1. InMnVBr6 [P312]: PBEsol+DMFT max. long-lived d moment (PM state) 4.778 Bohr magnetons, largest instantaneous d-electron local moment 4.803 Bohr magnetons